Compound & Functional & Remark & Change in diffusion activation energy from bulk to boundary (direction of lowest activation energy) [eV] & Difference between grain-boundary and bulk activation energies plus segregation energy (lowest-barrier direction) [eV] \\
\hline
Ti diffusion along the Σ5 (001) twist grain boundary in fcc Rh & RPBE & the same calculation in r2SCAN missed its lab check; may depend on the cell's width & -1.69 & -1.83 \\